Calculated properties

When trigonal ordered Hg$_{0.25}$Mg$_{0.75}$Se$_{0.75}$Te$_{0.25}$ (space group P3m1) is calculated with r2SCAN, the computed electronic band gap is 0.99 eV. We ran DD-RSH-CAM on NaAlO2 (space group P63/mmc) and found that its computed electronic band gap is 4.80 eV. When Sc3AuO6 (space group P-1) is calculated with HSE06, the computed electronic band gap is 3.51 eV. When rhombohedral Cu$_2$S$_3$ (space group R$\bar{3}$m) is calculated with HSEsol, the computed electronic band gap is 0.00 eV. When triclinic Cs$_2$H$_2$SSe (space group P$\bar{1}$) (at p = 1.5 GPa) is calculated with revPBE0, the computed electronic band gap is 4.77 eV. When hexagonal RbKNaSb (space group P$\bar{6}$m2) is calculated with r2SCAN, the computed electronic band gap is 0.76 eV. When tetragonal CdIr$_2$Ga$_2$ (space group P4/mbm) (cell parameters taken from MgIr$_2$Ga$_2$) is calculated with WC, the computed electronic band gap is 0.00 eV. When In8As3Sb5 (space group C222) (-2.4% uniaxial strain along [100]) is calculated with HSE06, the computed electronic band gap is 0.00 eV.